DD-RSH-CAM run on calcium fluoride in Fm-3m, Ge-on-Ca substitution (GeCa) (remark: the host's gap may be too wide) finished: transition level above valence band (+2/0) = 7.58 eV, transition level below conduction band (+2/0) = 5.76 eV, transition level above valence band (0/-1) = 10.52 eV, transition level below conduction band (0/-1) = 2.82 eV, transition level above valence band (-1/-3) = 11.00 eV, transition level below conduction band (-1/-3) = 2.34 eV